LDA gives monoclinic C4O2Se4 (P2_1/c) (at a pressure of 3 GPa) an atomic volume of 15.2 Å³ per atom. MACE-MPA-0 (machine-learned potential) gives tetragonal Hf5RhIr4 (P4/mmm) an atomic volume of 17.5 Å³ per atom.